First-principles data

Zn on Hf's site near the interface of amorphous HfO2 on amorphous InGa3Zn2O8 (0.9 Å into the amorphous HfO2 from interface 2, at a site bonded to 6 O) was studied in TASK (remark: one site in one model; one charge is only metastable; the glass itself may hold the carrier; includes a wider rearrangement of the stack; involves a charge at which the stack's own anions bond to each other; not converged with the cell's size; the same calculation in HSE06 missed its lab check), where its transition level above valence band of amorphous InGa3Zn2O8 (+2/+1) equals -0.30 eV, its transition level above valence band of amorphous InGa3Zn2O8 (+2/0) equals -0.30 eV and its transition level above valence band of amorphous InGa3Zn2O8 (+1/0) equals -0.30 eV.